{"compound": "Fe2NiPd3", "space_group": "C2/m, monoclinic", "method": "SOGGA11", "magnetic moment [μB per atom]": 1.3}